VRu2Ge (Fm-3m, No. 225); revPBE; net spin moment: 0.25 μB/atom
Fe2B2O5 (P-1); RPBE (remark: in its own antiferromagnetic order); net spin moment: 0.00 μB/atom
Ni12Yb2P7 (P-6, No. 174); PBEsol; net spin moment: 0.00 μB/atom
YbB6 (Pm-3m); vdW-DF3-opt2; net spin moment: 0.00 μB/atom